First-principles data

Formula	Symmetry	System	Functional	Remark	Result
magnesium monoxide	-	Mg-site vacancy next to a substitutional Sc impurity at the Mg site, q = +2, S = 3/2, approximately C_2v symmetry	r2SCAN on HSE06 geometries	-	summed spin population Σρ(Mg) -0.07 electrons; summed spin population Σρ(O) 3.07 electrons; summed spin population Σρ(Sc) 0.00 electrons
fluorinated monoclinic ZrO2(-111), with 18.0 F per nm²	-	band of the Zr-F stretch of F bonded to two Zr (mixed with the antisymmetric Zr-F stretch of F bonded to three Zr; the lower in wavenumber of 2 such; 3 modes per cell), in-plane cell area of 1.3 nm²	rev-vdW-DF2	such values missed their lab check in r2SCAN+rVV10; less sure, as it couples to atoms that were held	intensity-weighted band centre (harmonic) 458 1/cm
Si0.5Ge0.5(100) decorated with OH on each dimer's Si atom and H on its Ge atom, zigzag along the row	-	band of the symmetric Hf-Cl stretch of Cl bonded to Hf (one mode per cell) at the reacting site after the step O-H* + HfCl4 → O-HfCl3* + HCl, in-plane cell area of 1.2 nm²	r2SCAN+rVV10	one random arrangement of the alloy; the product may have lower forms	⟨d⟩ of the stretching bonds 2.329 Å; k_∥ (Cartesian, interatomic, along the bond) 14.5 eV/Å²
displacement of 2 H2O from aqueous [Ce(H2O)8]³⁺ by one C7H4O3²⁻ ion to form [Ce(C7H4O3)(H2O)6]⁺	-	ligand, in any protonation state: salicylate	r2SCAN-D4/SMD//B3LYP-D4 with no outer waters	the same calculation in ωB97M-V/SMD missed its lab check; the method's mean absolute error on like measurements is 10.1 log units; Ce's f orbital was held fixed, which can move it by several kJ/mol	log K for binding at 25 °C 20.4
bixbyite diindium trioxide	Ia-3, #206	In-site vacancy next to a substitutional Ti impurity at the In site, first In site 6-coordinate by O, mean 2.18 Å, second In site 6-coordinate by O, mean 2.19 Å, spin-only moments 2 μB (charge +2) and 1 μB (charge +1)	HISS	the same atoms are lower as another defect; such values missed their lab check	classical (Franck-Condon) emission energy for radiative electron capture at charge +2 1.20 eV
orthorhombic titanium disilicide	Cmcm, #63	substitutional Ir impurity at the Ti site	DFT (r2SCAN)	not checked against measurements	Ir impurity formation energy, referenced to bulk Ir and bulk Ti 2.45 eV
ordered Hf0.5Zr0.5O2	Pc, #7	substitutional Ta impurity at the Hf site next to a substitutional Al impurity at the Hf site, polar orthorhombic phase, Hf and Zr in alternate (001) planes, charge -1, spin 1/2, about C1 symmetry, nucleus: Zr with 7 O at 2.08 to 2.29 Å, 3.39 Å from the atom with the most spin	PBEsol on HSE06 geometries	not checked against measurements	e²qQ/h (⁹¹Zr) 31.4 MHz
hafnon (hafnium(IV) silicate)	-	substitutional Ni impurity at the Hf site, charge -1, spin 3/2, about Cs symmetry, nucleus: Ni with 6 O at 1.99 to 2.13 Å, part of the defect and with the most spin	hybrid DFT (HSE06)	transition-metal guests' couplings missed their lab check; much of the isotropic part may be the PAW potential's error; the orbital term is left out, and may be large	smallest-magnitude principal value of the ⁶¹Ni hyperfine tensor 56.9 MHz; intermediate-magnitude principal value of the ⁶¹Ni hyperfine tensor 59.5 MHz; ⁶¹Ni A-tensor principal value of greatest magnitude 103 MHz; core-polarization contribution to the ⁶¹Ni isotropic hyperfine coupling constant 73.4 MHz
chlorine transfer to the surface (SiH3Cl* → SiH3* + Cl*) on Si-terminated NiSi2(111) with an initial Si adatom density of 15.6 nm⁻²	-	in-plane cell area 1.15 nm²	rev-vdW-DF2	-	Si-Cl separation at the saddle point for the dissociating bond 2.33 Å; rigid-slab imaginary frequency at the first-order saddle point, given as a positive number 236 1/cm; total net Bader charge of the adsorbed species in the TS geometry -0.25 e; E_ZPE(TS) − E_ZPE(IS) -0.04 eV
near-interface Ga dangling bond backed by three N, SiO2 on the polar faces of Al0.25Ga0.75N	-	0.6 Å into the Al0.25Ga0.75N from interface 1, the metal face, (0001), of Al0.25Ga0.75N against SiO2, total charge 0, reaction: among the atoms of Ga• + HCl, a step that breaks Ga-Cl, Ga-H, Ga-O and Cl-H and forms Al-Cl and O-H	HISS + transition-state theory with a kT/h prefactor	one path at one site in one model; a more direct path may be much lower; not checked against measurements	log10 k_r (s⁻¹, ZPE-corrected, T = 125 °C) 1.4; log10 k_r (s⁻¹, ZPE-corrected, T = 400 °C) 6.3
Si-P bond breaking in the cluster SiH2(OH)-PH2, modelling phosphorus-doped silicon, by NH2O⁻ in aqueous solution	-	3 additional explicit water molecules, 1 M etchant, associative mechanism	DLPNO-CCSD(T)/CBS//B3LYP-D4 plus ωB97M-V/SMD solvation	this method missed its lab check; the change with temperature is unreliable	log10 of the Eyring rate constant per bond (s⁻¹) at 80 °C and 1 M etchant 7.1
orthorhombic GeAsSe	Pnna, #52	Li interstitial	hybrid DFT (HSE06)	this charge state isn't settled	Li–Se nearest-neighbour bond length for charge +1 2.53 Å; Li–Se nearest-neighbour bond length for charge -1 2.53 Å
Eu:Hf0.5Zr0.5O2 in the antipolar Pbca phase, 18.8 cation% Eu, with compensating V_O on 4.69% of O sites	-	stress-free, Hf13Zr13Eu6O61 SQS supercell, one configuration	DFT (r2SCAN)	not checked against measurements; the antipolar phase is strongly distorted; a more distorted form of the stress-free antipolar phase is lower	pseudocubic lattice parameter, shortest axis 5.130 Å; length of the middle pseudocubic axis 5.171 Å; pseudocubic long-axis length 5.255 Å
rutile GeO2 (P42/mnm) with a 1.04% F fraction on the O sublattice (7.5×10²⁰ cm⁻³)	-	neutral dopants on a regular lattice, r2SCAN cell of the dopant-free crystal, SOC off	LAK on r2SCAN geometries	not checked against measurements	free electrons per dopant 1
shorted capacitor of wurtzite Al0.67Sc0.33N (0001) on Mo(110) and under Ru(0001)	-	8 cation planes thick, ordered alloy with zigzag chains of the rarer cation, bcc Mo and hcp Ru strained to fit the film, abrupt single-domain model, polarized away from the top interface	RPBE on r2SCAN+rVV10 geometries	the same calculation in HSE06 missed its lab check	conduction-band offset from the electrode Fermi level (P away from the interface) 1.37 eV; Schottky barrier for electrons Φ_Bn (P toward the contact) 1.20 eV; p-type Schottky barrier with polarisation pointing away from the interface 1.54 eV; depth of the valence-band maximum below the electrode Fermi level (P toward the interface) 1.71 eV
reaction Mo((CH3)3CN)2(N(CH3)2)2* → Mo(CH3C(CH2)(CH3)N)((CH3)3CN)(N(CH3)2)2* + H* on Mo(110) precovered with 4.6 CO per nm²	-	in-plane cell area 1.75 nm²	r2SCAN+rVV10//rev-vdW-DF2	the same calculation in rev-vdW-DF2 missed its lab check on clean surfaces' barriers; any barrier to entering the layer is left out	E_TS relative to the gas-phase reactant -4.39 eV
a shorted capacitor of tetragonal (P4mm) PbTiO3 (001) on SrO-ended SrRuO3(001) and under Al(001)	-	17 cation planes thick, ending in TiO2, cubic perovskite SrRuO3 and fcc Al strained to fit the film, abrupt single-domain model, polarized away from the top interface, planes counted from the interface that the polarization points away from	r2SCAN+rVV10	not checked against measurements; an electrode reconstructed	out-of-plane polar offset Δz(cation–anion) at cation plane 13 0.31 Å; out-of-plane polar offset Δz(cation–anion) at cation plane 14 0.40 Å; out-of-plane polar offset Δz(cation–anion) at cation plane 15 0.28 Å; out-of-plane polar offset Δz(cation–anion) at cation plane 16 0.34 Å; out-of-plane polar offset Δz(cation–anion) at cation plane 17 0.21 Å
water-solvated SiF3-SiH(SiH3)2	-	prior to attack on the bond marked by the dash	B3LYP-D4/C-PCM	-	Si–Si(leaving group) distance 2.321 Å
elemental silicon	-	substitutional Se next to substitutional Au, M_tot = 1 μ_B at q = 0, M_tot = 0 μ_B at q = -1	HISS + one-dimensional multiphonon theory with HSE06 coupling	such values missed their lab check badly, and real capture can be far faster	electron-capture cross section of the 0 charge state at 300 K, direct multiphonon process 2.4e-15 cm²
CH2CNCH2* → CH2NCCH* + H* on Al/Cu-terminated η2-CuAl(001) (axes b < c < a)	-	-	rev-vdW-DF2	not checked against measurements	reaction energy relative to isolated adsorbed species, without coadsorbate interactions 0.44 eV
reaction Al(CH3)2Cl* → Al(CH3)2* + Cl* on Al-terminated RuAl(100) precovered with 1.9 tmm per nm²	-	1.07 nm² cell, tmm: trimethylenemethane	harmonic transition-state theory on r2SCAN+rVV10//rev-vdW-DF2	the same calculation in rev-vdW-DF2 missed its lab check on clean surfaces' barriers; the barrier may be too high, as the path starts above the reactants' lowest state; the program warned about an electronic state; may be too fast, as any rise to the separated fragments isn't counted	log10(k_1/s⁻¹), forward step, T = 200 °C 3.4; log10(k_1/s⁻¹), forward step, T = 300 °C 4.9; log10(k_1/s⁻¹), forward step, T = 400 °C 5.9; log₁₀ of the reaction probability per gas-surface collision at 300 °C, without blocking by the layer 0.0
beta-Si3N4	P63/m	As on N's site, 6h N site, charge -2, As relaxed off the site	PBEsol (partly with r2SCAN force constants) + T-matrix	not checked against measurements; the defect's scattering is probably a little low; a charged defect's resonance can depend on the cell's size; this method makes the pure crystal's conductivity far too high	lowest resonance frequency in phonon scattering from the phase shifts, including broad resonances 3.2 THz
clean Ir(111)	-	surface Ir atom (bonded to 9 Ir, and to Nb of the adsorbate; level with the adsorbate-free surface's top heavy atom) beside intact adsorbed NbCl5, surface concentration Γ = 0.98 nm⁻²	r2SCAN+rVV10	-	shortest Ir-Ir bond distance 2.68 Å; longest Ir-Ir bond distance 2.82 Å; interatomic distance of the Ir-Nb bond (substrate to adsorbate) 2.48 Å
amorphous 10:1:1 indium-gallium-zinc oxide	-	H atom (of a hydroxyl; nearest O at 1.043 and 1.42 Å; its O has In at 2.01 Å (which has 5 O), In at 2.16 Å (6 O), In at 2.49 Å (5 O)) at interstitial H (charge +1; as a hydroxyl; nearest metals In at 2.5 Å, In at 2.6 Å, In at 2.6 Å, In at 2.7 Å and In at 3.2 Å)	HSE06 on r2SCAN geometries	such values missed their lab check, which had only other elements; a learned potential made the glass	²H NMR quadrupolar coupling parameter C_Q 0.112 MHz; electric field gradient asymmetry parameter 0.09